Crystal & Symmetry & System & Theory & Remark & Result \\
\hline
RuAlN & P4/nmm & - & DFT (r2SCAN) & - & electronic density of states near the Fermi level (within about 0.2 eV) 0.345 states/eV per atom \\
TeSe3 & P4/mmm & uniaxial strain ∥ [001]: +0.8% & DFT (PBEsol) & doubtful & energy difference ΔE with respect to the unstrained lattice 0.324 meV/atom \\
KLaInTaO6 & P4mm & - & DFT (PBEsol) & - & V/N 13.6 Å3/atom \\
WZrS4 & P-6m2 & - & PBE+D3(BJ) & - & bulk modulus 54 GPa \\